{"formula": "exchange reaction ScBr₃(g) + Al(CH₃)₃(g) → Sc(CH₃)Br₂(g) + Al(CH₃)₂Br(g)", "xc": "ωB97X-D3(BJ)", "d(Sc–C) of the new bond in the first product [Å]": 2.13, "MBO of the newly formed Sc–C bond in product 1": 1.09, "partial atomic charge (Hirshfeld) on Sc in product 1 [e]": 0.67, "d(Al–Br) of the new bond in the second product [Å]": 2.27, "Mayer bond order of the second product's new aluminum–bromine bond": 1.12, "Hirshfeld partial charge q(Al) in the second product [e]": 0.55}
{"formula": "gaseous ScMe2(OH)", "case": "name: hydroxodimethylscandium", "xc": "ωB97X-D3(BJ)", "distance from central Sc to ligand C [Å]": 2.198, "R_Sc–O [Å]": 1.867, "angle between two Sc–C bonds [°]": 116, "angle between the Sc–C and Sc–O bonds [°]": 122}